hcp gold by DFT (r2SCAN) -> DOS within ~0.2 eV of E_F 0.285 states/eV per atom, ⟨v_F⟩ 13.68 10⁵ m/s